{"formula": "the gas-phase dissociative ionization e⁻ + ZnMe(NSi2H6) → ZnMe⁺ + NSi2H6 + 2 e⁻", "xc": "ωB97M-V//ωB97X-D3(BJ)", "remark": "not checked against measurements", "thermochemical threshold at 0 K [eV]": 11.33}